HISS gives Li_{Pd} (next to 6 Co and 6 Pd) in Fe2Co3Pd3 (#156) (16.7% Li) a density of states within about 0.4 eV of the Fermi level of 0.296 states/eV per atom, a spin polarisation near the Fermi level of -31.85 %, a net spin moment of the cell of 26.92 μB and a largest spin moment on one atom of 3.476 μB.